{"compound": "Ra2YbRuO6", "space_group": "Fm-3m", "method": "r²SCAN", "remark": "Two compounds that might be among its lowest competing phases, Ra3YbRu2O9 (structure by analogy, space group P6_3/mmc, with 30 atoms in its primitive cell) and Ra4YbRu3O12 (structure by analogy, space group R-3m, with 20 atoms in its primitive cell), went uncalculated, so the energy above the hull may be too low", "energy above hull [meV/atom]": 0.0}
{"compound": "monoclinic Mg2FeSbO6", "space_group": "P21/m, No. 11", "method": "r2SCAN+U", "energy above hull [meV/atom]": 87, "density [g/cm³]": 5.17, "formation energy with spin-orbit coupling [eV/atom]": -2.187}